Computed values

* acid-promoted hydrolysis of the Si–C linkage in Si(OH)3–CH2SiH3 (model compound for SiC or SiCO) with aqueous H3O⁺, 1 further explicit water, etchant at 1 mol/L, dissociative path: ωB97M-V/C-PCM//B3LYP-D4 (remark: this method missed its lab check; with so few waters the separated reactants lie too high, so the etchant seems too reactive) G(reactant complex) − G(separated reactants) at 25 °C 16.3 kJ/mol, Gibbs free energy of the first transition state (H transfer) relative to the separated reactants at 25 °C 143.1 kJ/mol, relative Gibbs free energy of Int1 (bond unbroken, 25 °C, separated reactants = 0) 109.7 kJ/mol, ΔG(INT2) vs. separated reactants (bond broken, site left vacant, 25 °C) 88.0 kJ/mol, ΔGPC relative to isolated reactants (T = 25 °C) -30.5 kJ/mol
* H3O⁺-assisted hydrolysis of InCl2(H2O)–SbH2 (a cluster mimicking InSb) at the In–Sb bond in water, 3 further explicit waters, etchant at 1 mol/L, hydrolysis: PBE0-D3(BJ)/SMD//B3LYP-D4 (remark: this method missed its lab check; includes the metal's uptake of water; the metal may hold too few waters) G(reactant complex) − G(separated reactants) at 25 °C 22.3 kJ/mol, Gibbs energy of the first transition state relative to the separated reactants (2 H transfers, 25 °C) 98.8 kJ/mol, G_rel of the intermediate (bond retained, no new ligand but H₂O on the metal, T = 25 °C, isolated reactants as zero) 61.6 kJ/mol, ΔGPC relative to isolated reactants (T = 25 °C) 58.8 kJ/mol
* ring opening of Si(OH)2O(SiH2O), a cluster model of strained SiO2, by OH⁻ in aqueous solution at the Si–O bond of Si(OH)2-O, 3 further explicit waters, etchant at 1 mol/L, associative path: r2SCAN-D4/SMD//B3LYP-D4 (remark: this method missed its lab check) G(reactant complex) − G(separated reactants) at 25 °C -35.5 kJ/mol, ΔG(INT1, adduct) at 25 °C relative to separated reactants 1.1 kJ/mol, ΔG of TS2 vs. separated reactants (H transfer, 25 °C) -0.4 kJ/mol, free energy of intermediate 2 (an adduct) with respect to the isolated reactants at 25 °C -0.8 kJ/mol, ΔG(INT3, adduct) vs. separated reactants at 25 °C -53.8 kJ/mol, ΔG‡ of TS4 (Si–O bond scission) measured from the separated reactants at 25 °C -51.9 kJ/mol
* aqueous cleavage of the Si-As bond of Si(OH)3-AsH2 (a cluster model of arsenic-doped silicon) by OH⁻, 3 further explicit waters, etchant at 1 mol/L, associative path: PBE0-D3(BJ)/SMD//B3LYP-D4 (remark: this method missed its lab check) G(reactant complex) − G(separated reactants) at 25 °C -16.0 kJ/mol, ΔG‡(TS1) vs. separated reactants (Si–O formation + H transfer, 25 °C) 45.9 kJ/mol, ΔG(INT1, adduct) at 25 °C relative to separated reactants 9.4 kJ/mol, Gibbs free energy of the second intermediate (bond cleaved, new group on the central atom) relative to the separated reactants at 25 °C -40.9 kJ/mol, Gibbs energy ΔG of transition state 3 (hydrogen transfer step) with respect to infinitely separated reactants at 25 °C -26.6 kJ/mol, ΔGPC relative to isolated reactants (T = 25 °C) -74.8 kJ/mol
* aqueous cleavage of the B-N bond of B(OH)2-NHB(NH2)2 (a cluster model of boron nitride) by OH⁻, 3 further explicit waters, etchant at 1 mol/L, associative path: r2SCAN-D4/SMD//B3LYP-D4 (remark: this method missed its lab check) G(reactant complex) − G(separated reactants) at 25 °C -1.1 kJ/mol, ΔG‡(TS1) vs. separated reactants (B–O formation + H transfer, 25 °C) 55.7 kJ/mol, ΔG(INT1, adduct) at 25 °C relative to separated reactants 23.5 kJ/mol, ΔG of TS2 vs. separated reactants (H transfer, 25 °C) 31.4 kJ/mol, free energy of intermediate 2 (an adduct) with respect to the isolated reactants at 25 °C 20.9 kJ/mol, free energy of the third transition state (B-N bond breaking) with respect to the isolated reactants at 25 °C 28.9 kJ/mol
* Si–O bond cleavage in Si(OH)3-OSiH3 (a cluster model of SiO2) by HF in aqueous solution, 2 further explicit waters, etchant at 1 mol/L, associative path: ωB97M-V/SMD//B3LYP-D4 (remark: this method missed its lab check) G(reactant complex) − G(separated reactants) at 25 °C 21.5 kJ/mol, ΔG‡(TS1) relative to separated reactants (Si–F formation + 2 H transfers, 25 °C) 62.0 kJ/mol, ΔG(INT1, adduct) at 25 °C relative to separated reactants 51.1 kJ/mol, free energy of intermediate 2 (an adduct) with respect to the isolated reactants at 25 °C 39.6 kJ/mol, ΔGPC relative to isolated reactants (T = 25 °C) 13.0 kJ/mol
* hydrolysis of the Ge–H bond in the germanium cluster model GeH(GeH3)2–H in aqueous solution, 2 further explicit waters, in pure water, direct path with no adduct: ωB97M-V/SMD//B3LYP-D4 (remark: this method missed its lab check) G(reactant complex) − G(separated reactants) at 25 °C 19.4 kJ/mol, G(TS) − ΣG(isolated reactants) at 25 °C for Ge–O formation and Ge–H scission with H transfer 214.8 kJ/mol, ΔGPC relative to isolated reactants (T = 25 °C) 26.9 kJ/mol
* the aqueous cleavage of the Ge-H bond of Ge(GeH3)3-H (a cluster model of germanium) by HF2⁻, 3 further explicit waters, etchant at 1 mol/L, direct path with no adduct: LC-ωPBE-D3(BJ)/SMD//B3LYP-D4 (remark: this method missed its lab check) G(reactant complex) − G(separated reactants) at 25 °C 27.8 kJ/mol, G(TS) − ΣG(isolated reactants) at 25 °C for Ge–F formation and Ge–H scission with H transfer 143.2 kJ/mol, ΔGPC relative to isolated reactants (T = 25 °C) 36.0 kJ/mol
* the aqueous cleavage of the Ga-As bond of Ga(OH)2(H2O)-AsH2 (a cluster model of GaAs) by HF, 3 further explicit waters, etchant at 1 mol/L, a path on which the metal first binds the new group: ωB97M-V/C-PCM//B3LYP-D4 (remark: this method missed its lab check; includes the metal's uptake of water; the metal may hold too few waters) G(reactant complex) − G(separated reactants) at 25 °C -6.6 kJ/mol, relative Gibbs energy of TS1 (Ga-F formation, 25 °C, separated reactants taken as zero) 19.0 kJ/mol, free energy of intermediate 1 (bond not yet cleaved, new ligand other than water bound to the metal) at 25 °C with respect to the separated reactants -38.5 kJ/mol, ΔG of TS2 vs. separated reactants (H transfer, 25 °C) 55.0 kJ/mol, relative Gibbs energy ΔG of INT2 (bond uncleaved, incoming non-water group bound to the metal, 25 °C, separated reactants as zero) 2.3 kJ/mol, free energy of the third transition state (Ga-As bond breaking) with respect to the isolated reactants at 25 °C 0.7 kJ/mol
* the aqueous cleavage of the Si-O bond of Si(OH)3-OSi(OH)3 (a cluster model of SiO2) by HF, 3 further explicit waters, etchant at 1 mol/L, associative path: DLPNO-CCSD(T)/CBS//B3LYP-D4 plus ωB97M-V/SMD solvation (remark: this method missed its lab check) G(reactant complex) − G(separated reactants) at 25 °C 24.3 kJ/mol, relative Gibbs energy of TS1 (Si-F formation, 25 °C, separated reactants taken as zero) 71.1 kJ/mol, ΔG(INT1, adduct) at 25 °C relative to separated reactants 39.6 kJ/mol, ΔG of TS2 vs. separated reactants (H transfer, 25 °C) 42.5 kJ/mol, free energy of intermediate 2 (an adduct) with respect to the isolated reactants at 25 °C 36.9 kJ/mol, free energy of the third transition state (Si-O bond breaking) with respect to the isolated reactants at 25 °C 41.2 kJ/mol
* the aqueous cleavage of the Si-O bond of Si(OH)F2-OSiH3 (a cluster model of SiO2) by H2PO4⁻, 3 further explicit waters, etchant at 1 mol/L, associative path: ωB97M-V/C-PCM//B3LYP-D4 (remark: this method missed its lab check) G(reactant complex) − G(separated reactants) at 25 °C -2.8 kJ/mol, relative Gibbs energy of TS1 (Si-O formation, 25 °C, separated reactants taken as zero) 3.3 kJ/mol, ΔG of the adduct intermediate with respect to the separate reactants at 25 °C -5.0 kJ/mol, ΔG(TS2, Si–O cleavage + H transfer) vs. separated reactants at 25 °C 30.2 kJ/mol, ΔGPC relative to isolated reactants (T = 25 °C) 9.5 kJ/mol
* wet-etch step in which water, with the help of H3PO4(aq), cleaves the B-O bond of BF2-OSi(OH)3 (model cluster for borosilicate glass), 3 further explicit waters, etchant at 1 mol/L, associative path: LC-ωPBE-D3(BJ)/SMD//B3LYP-D4 (remark: this method missed its lab check) G(reactant complex) − G(separated reactants) at 25 °C 16.7 kJ/mol, ΔG(INT1, adduct) at 25 °C relative to separated reactants -21.6 kJ/mol, free energy of intermediate 2 (an adduct) with respect to the isolated reactants at 25 °C -8.4 kJ/mol, free energy of the third transition state (B-O bond breaking) with respect to the isolated reactants at 25 °C 18.2 kJ/mol, ΔGPC relative to isolated reactants (T = 25 °C) -24.0 kJ/mol
* Si–Si scission by HF(aq) at SiHF-Si in a Si(100) cluster model (edge site, H-terminated Si10 cage), 3 further explicit waters, etchant at 1 mol/L, associative path: ωB97M-V/C-PCM//B3LYP-D4 (remark: this method missed its lab check) G(reactant complex) − G(separated reactants) at 25 °C 32.1 kJ/mol, ΔG(INT1, adduct) at 25 °C relative to separated reactants 39.8 kJ/mol, free energy of the second transition state (Si–Si bond breaking) with respect to the isolated reactants at 25 °C 95.6 kJ/mol, Gibbs free energy of the second intermediate (bond cleaved, new group on the central atom) relative to the separated reactants at 25 °C 70.7 kJ/mol, ΔGPC relative to isolated reactants (T = 25 °C) -56.1 kJ/mol
* Si-H bond cleavage in Si(SiH3)(OH)2-H (Si cluster model) by aqueous F⁻, 3 further explicit waters, etchant at 1 mol/L, associative path: LC-ωPBE-D3(BJ)/SMD//B3LYP-D4 (remark: this method missed its lab check) G(reactant complex) − G(separated reactants) at 25 °C 20.0 kJ/mol, relative Gibbs energy of TS1 (Si-F formation, 25 °C, separated reactants taken as zero) 41.1 kJ/mol, ΔG(INT1, adduct) at 25 °C relative to separated reactants 33.2 kJ/mol, Gibbs energy of the Si–H cleavage transition state (TS2) at 25 °C measured from the reactants at infinite separation 76.5 kJ/mol, Gibbs free energy of the second intermediate (bond cleaved, new group on the central atom) relative to the separated reactants at 25 °C 72.8 kJ/mol, Gibbs energy ΔG of transition state 3 (hydrogen transfer step) with respect to infinitely separated reactants at 25 °C 80.4 kJ/mol
* the aqueous cleavage of the Si-O bond of Si(OSiH3)2(SiH3)-OSiH3 (a cluster model of silicon's native oxide) by F⁻, 3 further explicit waters, etchant at 1 mol/L, associative path: ωB97M-V/C-PCM//B3LYP-D4 (remark: this method missed its lab check) G(reactant complex) − G(separated reactants) at 25 °C 48.4 kJ/mol, ΔG of the adduct intermediate with respect to the separate reactants at 25 °C 24.5 kJ/mol, Gibbs energy of the Si–O cleavage transition state (TS2) at 25 °C measured from the reactants at infinite separation 67.7 kJ/mol, ΔGPC relative to isolated reactants (T = 25 °C) 30.8 kJ/mol
* Si wet-etch reaction in which two HF molecules cleave the Si-Si bond of the model cluster Si(SiH3)F2-SiH3 in water, 3 further explicit waters, etchant at 1 mol/L, its parts already together, associative path: r2SCAN-D4/SMD//B3LYP-D4 (remark: this method missed its lab check) G(reactant complex) − G(separated reactants) at 25 °C 21.0 kJ/mol, relative Gibbs energy of TS1 (Si-F formation, 25 °C, separated reactants taken as zero) 24.0 kJ/mol, ΔG of the adduct intermediate with respect to the separate reactants at 25 °C 22.3 kJ/mol, relative Gibbs energy of TS2 at 25 °C (Si-Si bond cleavage and 3 H transfers, separated reactants = 0) 83.2 kJ/mol, ΔGPC relative to isolated reactants (T = 25 °C) -113.0 kJ/mol